DFT results

## monoclinic Ge$_3$PbSi$_4$Sn$_2$ (Pm, no. 6)
DFT-HSE06 results
remark: doubtful: the step to a band edge, which was taken from another method's bands, may not hold here
calculated E$_{gap}$: 0.00 eV